Computed values

InGa2B2P5 (R3m, No. 160) by r²SCAN => formation energy -0.14 eV per atom
BaSr2Zn (I4/mmm, No. 139) by r²SCAN+SOC => formation energy -0.09 eV per atom
BeZnGe2P2As2 (P1, No. 1) by LDA => formation energy -0.19 eV per atom
Y3PBi2 (P-3m1, No. 164) by r²SCAN => formation energy -1.34 eV per atom